First-principles data

With r2SCAN meta-GGA, we obtain for Au3MnMg2Sb3 (space group I-4m2) a K_0 of 82 GPa.